An O atom (bonded to 2 Ga and 1 Zn; 2.54 Å from the defect) at interstitial H (charge -1; as a hydroxyl; nearest metals Zn at 2.5 Å, In at 2.7 Å, Ga at 2.9 Å, In at 3.0 Å and In at 3.0 Å) in a-InGaZnO4 (cooling rate 270 K/ps) was studied in r2SCAN meta-GGA (remark: not checked against measurements; a learned potential made the glass; it may ionize in a larger cell; metals trap two of the electrons, and in HSE06 such forms are almost never as stable as charge +1; without the cell's charged background, about 0.2 eV higher per unit of positive charge; with the core hole its sign may differ), where its O 1s binding energy shift in the initial-state approximation, relative to the O mean in the pristine film equals 0.34 eV and its initial-state oxygen 1s core-electron binding energy minus that of the same atom without the defect equals 0.06 eV.